First-principles data

| crystal | symmetry | system | functional | remark | result |
|---|---|---|---|---|---|
| amorphous mixed oxide of indium, gallium and zinc in the atomic proportions 4:2:3 | - | In atom (neighbours O at 2.07, 2.12, 2.18 and 2.19 Å; H at 1.78 Å; nearest metal Zn at 3.20 Å; 1.78 Å from the defect) at interstitial H (charge -1; as H on metal; nearest metals In at 1.8 Å, Zn at 1.8 Å, Ga at 2.8 Å, In at 2.9 Å and Zn at 3.0 Å) | LAK on r2SCAN geometries | such values missed their lab check, which had only other elements; a learned potential made the glass; usually not the lowest form at this charge; the sign means little, as η is near 1 | ¹¹⁵In nuclear quadrupole coupling constant (C_Q) -215 MHz; electric field gradient asymmetry parameter 0.94 |
| monoclinic HfO2 | P2_1/c | Rh-for-Hf substitution | HSE06 | - | Rh–O nearest-neighbour bond length for charge -1 1.96 Å; off-center displacement of Rh (charge state -1) 0.30 Å; Rh–O nearest-neighbour bond length for charge -2 2.00 Å; off-center displacement of Rh (charge state -2) 0.32 Å; Rh–O nearest-neighbour bond length for charge -3 1.98 Å; off-center displacement of Rh (charge state -3) 0.89 Å |
| uncovered Mo(110) compared with a NH2/NH3 (3:1)-terminated AlN(0001) surface, one group per top Al atom | - | initial uptake of MoCl5 after the inhibitor (dimethylamino)trimethylsilane (100 Pa; a layer with a one-molecule gap in each cell wherever it stays), precursor partial pressure 10 Pa | transition-state theory on r2SCAN+rVV10 (no better than guessing on published processes) | this method missed its lab check on sticking probabilities; first steps on ideal surfaces, not a film's selectivity; this approach missed its lab check on selectivity; uptake on AlN may be too low; uptake on Mo(110) may be too high | log10 of the relative uptake rate on Mo(110) versus AlN at 250 °C 3.2; log10 of the relative uptake rate on Mo(110) versus AlN at 400 °C 3.6; log10 of the relative uptake rate on Mo(110) versus AlN at 550 °C 3.8 |
| 4H-SiC | P6_3mc | Er-for-C substitution, 2a site, CN = 4 (Si), d_avg = 1.89 Å | r2SCAN with HSE06 band edges | this method missed its lab check on levels | ZPL position for hole capture by a center of charge -1 2.57 eV; d_FC (hole capture, initial charge state -1) 0.31 eV; mean phonon energy ħω for hole capture at q = -1 66 meV; Huang–Rhys factor S (lower bound, hole capture, q = -1) 4.7; classical barrier for nonradiative hole capture in charge state -1 4.08 eV; 300 K emission peak width (FWHM) for capture of a VBM hole by the -1 charge state 0.37 eV |